{"compound": "GaAl5Sb6", "space_group": "R3", "system": "neutral interstitial H (H_i), 48-atom host supercell, chemical potentials taken from the elemental phases", "method": "LDA", "remark": "doubtful: it includes the strain energy of another functional's geometry", "formation enthalpy [eV]": 1.06}